Calculated properties

Compound  Symmetry  Functional  Vibrational Helmholtz free energy at 50 K [meV/atom]  Vibrational Helmholtz free energy at 100 K [meV/atom]  Vibrational Helmholtz free energy at 200 K [meV/atom]  Vibrational Helmholtz free energy at 298 K [meV/atom]  Vibrational Helmholtz free energy at 600 K [meV/atom]  Vibrational Helmholtz free energy at 1000 K [meV/atom]
CrVS3  P21/m  DFT (r2SCAN)  47  45  34  14  -88  -281
orthorhombic ruthenium diboride  -  DFT (r2SCAN)  88  88  83  72  9  -127
K2Li14Pb3O14  Immm  DFT (r2SCAN)  68  66  58  42  -41  -206
w-boron nitride  P6₃mc, #186  DFT (r2SCAN)  159  159  158  156  132  58
FeTiO3  Cc  r²SCAN+U  66  65  58  43  -38  -202
CaMn₂P₂  P3̄m1, #164  DFT (r2SCAN)  39  37  23  -1  -116  -328
CrAsTe  Pca2₁, #29  DFT (r2SCAN)  31  27  9  -21  -154  -389
LiFeGe₂O₆  C2/c, #15  r²SCAN+U  74  73  66  52  -27  -185